First-principles data

RbPd2Tl [#65]
functional: r2SCAN
V/N: 31 Å³ per atom

Cu2CoO3 [#12]
functional: r2SCAN+U
volumetric mass density: 6.52 g/cm3
ΔE vs. competing phases: 104 meV per atom